With PBE0-D3(BJ)//ωB97X-D3(BJ), we obtain for the reaction GeCl2(OH)2(g) + e⁻ → GeCl(OH)2⁺(g) + Cl(g) + 2e⁻ (remark: not checked against measurements) a 0 K thermochemical limit for the reaction of 11.94 eV. With transition-state theory on optB88-vdW//r2SCAN+rVV10, we obtain for tetrakis(dimethylamido)hafnium adsorbed on a full inhibitor layer of butanal (bound by butanal → C4H7O* + ½ H2; 5.6 per nm²), less one molecule per cell, on bare TiN(100) (1.78 nm² cell) (remark: not checked against measurements; with estimated vibrations) an Arrhenius activation energy for molecular desorption (250 °C) of 0.93 eV, a log10 of the molecular desorption rate constant in s⁻¹ at 150 °C of 8.0, a log10 of the molecular desorption rate constant in s⁻¹ at 250 °C of 10.2 and a log10 of the molecular desorption rate constant in s⁻¹ at 350 °C of 11.6. Calculations on HF on hydroxylated m-ZrO2 (-111) with 2.3 on-top OH, 2.3 bridging OH and 2.3 co-adsorbed H2O molecules per nm² (coverage 0.75 per nm², reacted: split into F (on Zr) and H (on O), 1 F-H bond opened) with r2SCAN+rVV10 (remark: not checked against measurements; other products may be lower) yield an energy change on reactive adsorption of the gas-phase molecule (negative if exothermic) of -1.77 eV. With hybrid DFT (HSE06), we obtain for an interstitial phosphorus atom in ordered Hf0.5Zr0.5O2 (Cmmm, #65) (each chemical potential set to the energy per atom of the pure element) (remark: a lower state may be missing; not checked against measurements) an energy of formation for net charge +3 with the electron chemical potential at the VBM of -6.80 eV, an energy of formation for net charge -1 with the electron chemical potential at the VBM of 8.72 eV, an energy of formation for net charge -3 with the electron chemical potential at the VBM of 16.76 eV, an energy of formation for net charge -4 with the electron chemical potential at the VBM of 21.56 eV and an energy of formation for net charge -5 with the electron chemical potential at the VBM of 26.45 eV. With DFT-PBEsol, we obtain for the band of the umbrella of CH3 bonded to O (3 modes per cell) at the reacting site after the step N-H* + Hf(OMe)4 → N-Hf(OMe)3* + MeOH on β-Si3N4(0001) with 6.0 NH2/nm² and 6.0 NH/nm² (simulation cell of 1.5 nm²) (remark: not checked against measurements; the product may have lower forms) an infrared intensity per cell for polarization perpendicular to the surface of 0.8 km/mol. With r2SCAN+rVV10//rev-vdW-DF2, we obtain for Al(CH3)2* + RuCl4* → Al(CH3)2Cl* + RuCl3* on RuAl(100) (Al termination) (remark: this method puts whole depositions too far uphill; a bond is so stretched that an adsorbate may be little more than its pieces) a Δ_rE for separately adsorbed species of -0.66 eV. With r2SCAN+rVV10, we obtain for the reaction O-H* + HfCp(NMe2)3 → O-Hf(C5H5)(NMe2)2* + HNMe2 (HfCp(NMe2)3 = (cyclopentadienyl)tris(dimethylamido)hafnium) at a full inhibitor layer of butanoic acid (bound by nPrCOOH + OH* → C4H7O2* + H2O; 3.4 per nm²) on OH-terminated amorphous SiO2 (4.1 OH nm⁻²) (supercell area of 1.45 nm²) (remark: not checked against measurements; from a constrained structure, not a true saddle; one patch of a glass that a learned potential made; the slab has a lower form) an energy of the transition state with respect to the separated reactants of 0.21 eV, a barrier height measured from the adsorbed state of 1.05 eV and a shift of the transition-state energy by the inhibitor, inhibited less uninhibited surface, each at its best site of 1.80 eV. With ωB97X-D3(BJ), we obtain for gaseous MoH(CO)3 (name: tricarbonylhydridomolybdenum) a min. Hirshfeld spin pop., single carbonyl ligand of 0.00 and a highest spin population of a single coordinated CO from Hirshfeld analysis of 0.17.